Simulation summary

| Crystal | Symmetry | System | measured | Theory | Remark | Magnetic moment per atom [μ_B/atom] |
|---|---|---|---|---|---|---|
| half-Heusler PdMnSb | No. 216 | - | saturation moment per atom = 1.32 μB (C1b) | GGA-PBE | - | 1.35 |
| copper tin zinc oxide (CuSn2ZnO4) | No. 44 | at a pressure of 3 GPa | - | rev-vdW-DF2 | - | 0.07 |
| Cr3Se4 | - | sheet, +2% uniaxial strain along a shortest lattice vector | - | PW91 | - | 1.43 |
| lutetium vanadium oxide (LuVO3) | No. 221 | constrained to the LaVO3 lattice | - | TPSS | doubtful | 0.40 |
| FePtNi6 | P4/mmm | - | - | WC | - | 0.89 |
| lithium manganese tantalum oxide (Li2MnTa3O8) | No. 160 | [0001] axis strained by +3%, remaining dimensions unchanged | - | rSCAN | - | 0.33 |
| barium iron lead oxide (BaFe2PbO6) | No. 123 | biaxially strained by -2.4% in the (001) plane, cell otherwise fixed | - | GGA-PBEsol | - | 0.66 |
| hafnium molybdenum rhenium sulfide (HfMo2ReS8) | No. 156 | - | - | GGA-PBE | doubtful: the smearing may have much effect on the result | 0.00 |
| MgCr2O4 | Fd-3m | on the lattice of MgTi2O4 | - | GGA-PBE | - | 0.86 |
| lead chromium oxide (PbCr3O7) | No. 11 | - | - | r2SCAN meta-GGA | - | 0.55 |
| manganese metagermanate | No. 161 | biaxially strained by -3.6% in the (0001) plane, cell otherwise fixed | - | GGA-PBE | - | 0.00 |
| Fe2Pt3Ni3 | P4mm | -1% uniaxial strain along [001] | - | GGA-PBE | - | 1.14 |
| gold iron phosphide (AuFeP) | No. 189 | - | - | DFT-LDA | - | 0.84 |
| ytterbium manganese antimonide (YbMn2Sb2) | No. 164 | biaxially strained by -3% in the (0001) plane, cell otherwise fixed | - | GGA-PBEsol | 4f moments left out | 0.00 |
| Pb2TiMnO6 | Fm-3m | - | - | HSE06 hybrid DFT | not the ground state | 0.30 |
| vanadium tin sulfide (VSn2S6) | No. 164 | - | - | DFT-LDA | - | 0.11 |